Calculated properties

HSE06 predicts that P_N (site 1 of 4) in InAl₃N₄ (No. 4) (substituted fraction x = 1/16) has a cell parameter a of 5.640 angstrom, a b-axis lattice constant of 5.234 angstrom, a lattice parameter c of 6.491 angstrom, a doped-site bond distance d_avg, averaged over the 4 nearest neighbours of 2.256 angstrom and a relative change in volume per atom of 4.490 %.
PBEsol predicts that Cr₂NbMoN₄(11-20) surface (No. 156) (7.0 Å thin film) has an electron work function of 4.1 eV.
r²SCAN predicts that V_Sn× (6-fold site) in SnSTe (No. 74) (36 atoms per supercell, pure elements as reference) has an E_form of 2.0 eV.
PET-MAD-S 1.6 (machine-learned potential) gives Sc6Zn2CS (C2/m) a polycrystalline transverse sound velocity of 3.314 km s⁻¹ and a Debye temperature from elastic constants of 409.6 K.
SG4 predicts that ZrTi3V8N4 (I4mm) has an E_f of -0.9 eV per atom.
PET-OMat-S (machine-learned potential) gives FeCoNi₃ (No. 107) an E_f of 0.0 eV per atom.
PBEsol gives YRuSn₃(100) surface (No. 107) (9.3 Å thin film) (remark: doubtful: the cells may differ in a second way, such as a distortion that only some of them made, so their differences needn't come from the stated change) a D(E) averaged from about 0.2 eV below to about 0.2 eV above E_F of 0.563 states/eV per atom.
vdW-DF2 predicts that Clᵢ× in Cu₃AsS₄ (No. 215) (simulation box of 32 atoms) has a D(E) averaged from about 0.4 eV below to about 0.4 eV above E_F of 0.324 states/eV per atom.